Simulation summary

| Crystal | System | Functional | Largest C-Pt-P angle [degrees] |
|---|---|---|---|
| gaseous Pt(CO)3(PMe3)⁺ | doublet, cation of: tricarbonyl(trimethylphosphine)platinum | ωB97X-D3(BJ) | 151 |